When V(Ru)^{0} in CaRu2Zn2B [P4/mmm, No. 123] (simulation box of 24 atoms) is calculated with HSE06, the D(E) averaged from about 0.4 eV below to about 0.4 eV above EF is 0.406 states/eV per atom.
We ran r2SCAN on Al(Ni) in awaruite (Ni3Fe) (1/24 substitution) and found that its D(E) averaged from about 0.4 eV below to about 0.4 eV above EF is 0.640 states/eV per atom, its electron spin polarization in an energy window around EF is -56.12 % and its highest spin magnetic moment among all atomic sites is 3.210 μ_B.
We ran PBEsol on V(Hf)^{0} (site 2 of 2) in Hf3Rh2CuGaAl2 [Cm, No. 8] (simulation box of 27 atoms) and found that its D(E) averaged from about 0.4 eV below to about 0.4 eV above EF is 0.490 states/eV per atom.
We ran HSEsol on Ti5Te [Cmmm, No. 65] and found that its D(E) averaged from about 0.4 eV below to about 0.4 eV above EF is 0.784 states/eV per atom.
We ran r2SCAN on Ir(V) in TiAl3-type VPt3 (20% Ir substitution) and found that its D(E) averaged from about 0.4 eV below to about 0.4 eV above EF is 0.827 states/eV per atom, its electron spin polarization in an energy window around EF is 29.77 %, its total magnetic moment per cell is 3.519 μ_B and its highest spin magnetic moment among all atomic sites is 1.321 μ_B.
When Rh(Fe) in cubic strontium ferrate(IV) (25% Rh substitution) is calculated with OFR2, the D(E) averaged from about 0.4 eV below to about 0.4 eV above EF is 0.355 states/eV per atom, the electron spin polarization in an energy window around EF is 5.49 %, the total magnetic moment per cell is 11.44 μ_B and the highest spin magnetic moment among all atomic sites is 2.775 μ_B.
We ran HSE12 on a neutral Ru-on-Pt antisite in RuPt [P4/nmm] (36-atom cell) and found that its D(E) averaged from about 0.4 eV below to about 0.4 eV above EF is 0.642 states/eV per atom.
When Zr3CN2 [P-6m2] is calculated with PBEsol, the D(E) averaged from about 0.4 eV below to about 0.4 eV above EF is 0.261 states/eV per atom.